We ran r²SCAN+rVV10 on a shorted capacitor of tetragonal (P4mm) BaTiO3 (001) between Pt(001) electrodes (17 cation planes thick, ending in BaO, fcc Pt strained to fit the film, abrupt single-domain model, with Sr in place of all the outermost cations at its top interface, polarized toward the top interface, planes counted from the interface that the polarization points away from) (remark: not checked against measurements) and found that its Bader charge averaged over the cations in cation plane 13 is 1.56 e, its Bader charge averaged over the cations in cation plane 14 is 2.29 e, its Bader charge averaged over the cations in cation plane 15 is 1.56 e, its Bader charge averaged over the cations in cation plane 16 is 2.26 e and its Bader charge averaged over the cations in cation plane 17 is 1.58 e.
When Cl replacing O in m-ZrO₂ (O site, CN = 3 (Zr), d_avg = 2.09 Å, M = 0 μB (q = +3), 1 μB (q = +2), metastable at q = +2) is calculated with DFT (r2SCAN) (remark: it has rearranged away from the named sites; the same atoms are lower as another defect; one charge is never the lowest (negative U); one vibration describes it poorly; one charge would lose its carrier to a band; such values missed their lab check), the effective vibrational quantum ħΩ at charge +3 along the generalized coordinate Q between charge states +3 and +2 is 32 meV, the Huang–Rhys factor in charge state +2, starting from the geometry of charge state +3 is 120, the effective vibrational quantum ħΩ at charge +2 along the generalized coordinate Q between charge states +3 and +2 is 26 meV and the emission FWHM at 0 K for electron capture in charge state +3 is 0.77 eV.
We ran G0W0@ωB97X-D3(BJ)//ωB97X-D3(BJ) on gaseous ZrCl4(PH3) (name: tetrachloro(phosphine)zirconium) (remark: not checked against measurements) and found that its vertical ionization energy from occupied level 7 (counted from the HOMO, degenerate levels as one) is 13.7 eV, its vertical ionization energy from occupied level 8 (counted from the HOMO, degenerate levels as one) is 15.3 eV, its vertical ionization energy from occupied level 9 (counted from the HOMO, degenerate levels as one) is 22.3 eV, its vertical ionization energy from occupied level 10 (counted from the HOMO, degenerate levels as one) is 24.2 eV, its vertical ionization energy from occupied level 11 (counted from the HOMO, degenerate levels as one) is 24.6 eV and its vertical ionization energy from occupied level 12 (counted from the HOMO, degenerate levels as one) is 38.6 eV.
When interstitial Ta in zinc-blende BP (F-43m) (charge +1, no free-carrier scattering) is calculated with PBEsol (partly with r²SCAN force constants) + T-matrix and Boltzmann transport (remark: the same calculation in r2SCAN missed its lab check on dopants that give free carriers; from a small supercell, whose images affect the defect strongly), the critical defect concentration for a 10% drop in κL at 300 K is 4.9e+17 cm^-3 and the critical defect concentration for a 50% drop in κL at 300 K is 8.3e+18 cm^-3.
We ran DFT (r2SCAN) on the Σ43 (335)[1-10] symmetric tilt grain boundary in fcc Cu (tensile loading along the GB normal, 0 K, lateral cell constrained, 44 sites, minimum in-plane width 2.5 Å, GBs 12 Å apart, E_cut = 450 eV, strain referred to the clean bicrystal length) (remark: the cell's two boundaries interact) and found that its d_Cu–Cu, most-stretched bond, at σ_max is 3.82 Å, its largest pore radius at the highest stress, measured to nuclear positions is 2.2 Å and its maximum interatomic lateral slip at the point of maximum stress is 0.6 Å.
We ran PBEsol ΔSCF on r²SCAN+rVV10 geometries on a Cl atom (bonded to Si; one of 2 alike) of intact adsorbed SiHCl3 on bare AlN (101̄0) substrate (adsorbate coverage of 1.08 per nm²) (remark: not checked against measurements; partly dissociated, with a bond stretched by over 18%; at best metastable, as a reacted form is lower) and found that its Cl 2p3/2 binding energy shift relative to Cl bonded to Si in gas-phase SiHCl₃ is -1.80 eV.
We ran r²SCAN+rVV10 on one Kr atom in InGaZnO₄ (amorphous) (most favorable site in one cell, center to nearest glass atom 1.67 Å before insertion, shortest contact after insertion 2.75 Å for Kr–O) (remark: not checked against measurements; a learned potential made the glass; bonds of the glass change; the energy may include a settling of the glass) and found that its E(host + dissolved gas) − E(host) − E(free gas) is 1.59 eV and its E_sol(with ZPE) − E_sol(without ZPE) is 0.03 eV.
When [Ce(C₇H₃NO₄)(H₂O)₆]⁺ dissolved in water (capped square antiprismatic, doublet, ligand bound by 2 carboxyl O and 1 ring N; ligand, in any protonation state: dipicolinate) is calculated with B3LYP-D4/C-PCM with 12 explicit outer waters, the average Ce–O bond distance for coordinated carboxy groups is 2.503 Å, the mean Ce–N_ring bond distance is 2.670 Å, the d_avg(Ce–OH₂) is 2.634 Å, the number of solute–outer water hydrogen bonds with the solute as donor is 11 and the number of H-bonds accepted by the solute from the outer waters is 7.
When the reaction Co(iPr-amd)2(g) + 17/10 SiH4(g) → Co(s) + 17/10 SiH3N(C(CH3)(NCH(CH3)2))(CH(CH3)2)(g) + 1/4 CH3CH2CH3(g) + 3/5 HCN(g) + 21/20 CH4(g) (iPr-amd: N,N'-diisopropylacetamidinate) is calculated with RPBE//rev-vdW-DF2 (remark: this method missed its lab check, putting depositions too far uphill), the electronic energy of reaction is -1.99 eV, the ΔG at 200 °C with each gas at 1 bar is -2.75 eV, the ΔG at 300 °C with each gas at 1 bar is -2.92 eV and the ΔG at 400 °C with each gas at 1 bar is -3.09 eV.
We ran DFT (r2SCAN) on an O atom (bonded to 2 In, 1 Ga and 1 Zn; 3.19 Å from the defect) at an O vacancy holding one H (charge +1; as H on metal; the missing O was bonded to 1 In, 1 Ga and 1 Zn; nearest metals Ga at 1.9 Å, Zn at 2.2 Å, Zn at 2.7 Å, In at 3.0 Å and Ga at 3.7 Å) in amorphous 2:1:2 indium-gallium-zinc oxide (remark: such values missed their lab check; a learned potential made the glass) and found that its nuclear quadrupole coupling constant C_Q of ¹⁷O is -2.34 MHz and its electric field gradient asymmetry parameter is 0.69.
When an O atom (neighbours Ga at 1.82 Å (which has 4 O), Ga at 1.94 Å (4 O), Zn at 2.02 Å (5 O); 3.71 Å from the defect) at interstitial H (charge -1; as H on metal; nearest metals Zn at 1.6 Å, Ga at 1.8 Å, Ga at 2.9 Å, Zn at 3.1 Å and Zn at 3.2 Å) in amorphous Ga-Zn oxide (Ga:Zn = 2:1) is calculated with LAK ΔSCF on r²SCAN geometries (remark: not checked against measurements; a learned potential made the glass; usually not the lowest form at this charge; without the cell's charged background, about 0.2 eV higher per unit of positive charge), the EB(O 1s) − ⟨EB(O 1s, defect-free film)⟩ is -0.62 eV.
We ran LAK on r²SCAN geometries on an In atom (bonded to 5 O; 2.83 Å from the defect) at interstitial H (charge +1; as a hydroxyl; nearest metals Zn at 2.3 Å, In at 2.5 Å, In at 2.5 Å, In at 2.7 Å and In at 2.8 Å) in amorphous In-Zn oxide (In:Zn = 1:3) (remark: such values missed their lab check, which had only other elements; a learned potential made the glass) and found that its ¹¹⁵In quadrupolar coupling constant C_Q is 68 MHz.
When gaseous ReO2Me (name: methyldioxorhenium) is calculated with binary-encounter-Bethe (BEB) theory on G0W0 levels//ωB97X-D3(BJ) (remark: not checked against measurements), the total ionization cross section at an incident electron energy of 10 eV is 0.149 Å², the total ionization cross section at an incident electron energy of 12 eV is 0.471 Å², the total ionization cross section at an incident electron energy of 15 eV is 1.48 Å², the total ionization cross section at an incident electron energy of 20 eV is 3.91 Å², the total ionization cross section at an incident electron energy of 30 eV is 7.34 Å² and the total ionization cross section at an incident electron energy of 50 eV is 10.3 Å².
We ran PBEsol on HSE06 geometries on a Hf–Y defect pair (Hf_La–Y_La) in hexagonal La₂O₃ (P3̄m1) (charge 0, spin 1/2, about C1 symmetry, nucleus: O with 1 Y at 2.23 Å and 3 La at 2.34 to 2.59 Å, part of the defect, 4.9 Å from the atom with the most spin) (remark: the sign means little, as η is near 1) and found that its e²qQ/h for ¹⁷O is 0.94 MHz.
When H interstitial in amorphous In-Sn-Zn-O (In:Sn:Zn = 1:1:1) (in charge state +1, bonded as H–O(In)3 with O–In distances 2.13, 2.21, 2.24 Å, next O 1.79 Å from H) is calculated with DFT (r2SCAN) (remark: a learned potential made the glass; this method's wavenumbers just missed their lab check), the harmonic vibrational frequency of the O-H stretch is 3349 cm⁻¹, the length of the O–H bond is 0.985 Å and the Bader charge of the hydrogen atom is 0.63 e.
When a B–B defect pair (B_C–B_Si) in zinc-blende SiC (3C polytype, charge +1, C3v symmetry, local vibrational mode: the 2nd highest of 2, mostly of atoms other than the defect's B and B, 2-fold degenerate, in a phonon gap) is calculated with PBEsol at r²SCAN's lattice (remark: its lab check passed, but had no case like this; may depend on the cell's size and k-points), the ν_harm is 659 cm⁻¹.